Computed values

HSE06-D3(BJ) predicts that the band of the Si-O stretch of OH bonded to Si (mixed with the bend of OH bonded to Si; motion of the slab's own bonds; 6 modes per cell) at the reacting site before the step O-H* + SiMe3(NMe2) → O-SiMe3* + HNMe2 on alpha-cristobalite SiO2 (101) surface carrying 4.9 × 10¹⁴ single silanols/cm² (simulation cell of 1.6 nm²) has a mean length of the bonds involved in the stretch of 1.627 angstrom.